Calculated properties

rutile NbO2 in P42/mnm, (100) surface, ending in O over Nb
functional: DFT-r2SCAN
surface energy: 1.18 J/m2

In4P6S18 in P21/c, (100)-oriented surface, top layer 9 S, then 3 P
functional: r2SCAN+rVV10
surface energy: 0.13 J/m2

ErAsTe in Pnma, (102)-oriented surface, top layer As, then Te, Te, As and Er
functional: DFT-r2SCAN
surface energy: 0.85 J/m2

α-Hg3S2Cl2 in I213, (100) surface, ending in half a plane of Cl over half a plane of Hg, half a plane of Cl and Hg
functional: r2SCAN+rVV10
surface energy: 0.41 J/m2

Au2ZrAl in Fm-3m, (100) surface, ending in half a plane of Au over ZrAl
functional: DFT-r2SCAN
surface energy: 1.66 J/m2

cadmium oxyorthosilicate (Cd3SiO5) in P4/nmm, (101)-oriented surface, top layer a half layer of Cd, then 2 O
functional: DFT-r2SCAN
surface energy: 0.93 J/m2

Ba2CdB6O12 in R-3, (10-11) surface, ending in O over O
functional: DFT-r2SCAN
surface energy: 0.61 J/m2

chromous bromide (CrBr2) in C2/m, (20-1)-oriented surface, top layer Br, then Cr
functional: r2SCAN+U+rVV10
surface energy: 0.20 J/m2

WAl5 in P6322, (10-10) surface, ending in half a plane of Al over WAl3
functional: DFT-r2SCAN
surface energy: 1.71 J/m2

UAu2In in Fm-3m, (110) surface, ending in UAu2In over UAu2In
functional: DFT-r2SCAN
surface energy: 1.12 J/m2

monoclinic Co2NiSe4 in C2/m, (001)-oriented surface, top layer a half layer of Se, then a half layer of Ni, a half layer of Se and Co
functional: DFT-r2SCAN
surface energy: 0.64 J/m2

ZnSr2Ge2O7 melilite, (100)-oriented surface, top layer a half layer of ZnO, then O
functional: DFT-r2SCAN
surface energy: 1.22 J/m2

Cr3In2F8 in P-1, (121)-oriented surface, top layer 4 F, then InCr
functional: r2SCAN+U+rVV10
surface energy: 0.27 J/m2

calcium triphosphide (CaP3) in P-1, (010)-oriented surface, top layer Ca, then 2 P
functional: DFT-r2SCAN
surface energy: 0.52 J/m2

IrVSi in Pnma, (100)-oriented surface, top layer V, then Ir
functional: DFT-r2SCAN
surface energy: 2.46 J/m2

GaSr6N5 in P63/mcm, (10-12)-oriented surface, top layer Sr, then N
functional: DFT-r2SCAN
surface energy: 0.67 J/m2

AuK2Sb in Cmcm, (100)-oriented surface, top layer K, then AuSb
functional: r2SCAN+rVV10
surface energy: 0.30 J/m2

GaTlI4 in P21/c, (100)-oriented surface, top layer 2 I, then Tl
functional: r2SCAN+rVV10
surface energy: 0.15 J/m2

SnMgAg2Se4 in I-42m, (001)-oriented surface, top layer a half layer of Ag, then 2 Se
functional: r2SCAN+rVV10
surface energy: 0.34 J/m2

CoPu3 in Cmcm, (021)-oriented surface, top layer Pu, then PuCo
functional: DFT-r2SCAN
surface energy: 1.11 J/m2

ZrMo2O8 in C2/c, (110) surface, ending in O over half a plane of Mo, O, O, 2 O and MoO
functional: DFT-r2SCAN
surface energy: 0.59 J/m2

semi-Heusler copper manganese antimonide, (110)-oriented surface, top layer MnCuSb, then MnCuSb
functional: DFT-r2SCAN
surface energy: 0.89 J/m2

La3P2Te in P-3m1, (10-10)-oriented surface, top layer a half layer of LaTe, then LaP
functional: r2SCAN+rVV10
surface energy: 1.34 J/m2

In4Au4Ba3 in Immm, (100)-oriented surface, top layer In4Au4Ba3, then In4Au4Ba3
functional: DFT-r2SCAN
surface energy: 0.77 J/m2